Computed values

rev-vdW-DF2//r²SCAN+rVV10 predicts that the reaction SiHCl3(g) → SiCl3* + H* (dissociative adsorption) at two neighbouring rebonded atoms at a step's foot (bare Si and bare Si) on Si(001)-(2×1) with SB steps having rebonded edges and H passivation away from the reaction site (cell cross-section 4.73 nm² parallel to the surface) (remark: r2SCAN+rVV10 missed its lab check on barriers) has an energy barrier measured from the adsorbed state of -0.07 eV, an apparent activation energy (TS relative to the separated reactants) of -0.48 eV, an activation energy of the reverse reaction of 2.24 eV and an overall barrier height, largest energy difference between any state and a later, higher one of 0.00 eV.
transition-state theory on r²SCAN+rVV10 predicts that the reaction O-H* + SiHCl3 → O-SiHCl2* + HCl (first ligand exchange) on α-phase Al2O3(0001) surface after hydroxylation, with an areal density of bridging OH of 15.3 nm⁻² (cell cross-section 1.37 nm² parallel to the surface) (remark: this method missed its lab check on barriers) has a lg(r/s⁻¹) per free surface site, gas → TS, 1 Torr, 100 °C of -1.1, a lg(r/s⁻¹) per free surface site, gas → TS, 1 Torr, 200 °C of -0.7, a lg(r/s⁻¹) per free surface site, gas → TS, 1 Torr, 300 °C of -0.5, a lg(r/s⁻¹) per free surface site, gas → TS, 1 Torr, 400 °C of -0.2, a log₁₀ of the first-order rate constant for reaction from the adsorbed state, in s⁻¹, at 100 °C of 4.7 and a log₁₀ of the first-order rate constant for reaction from the adsorbed state, in s⁻¹, at 200 °C of 6.2.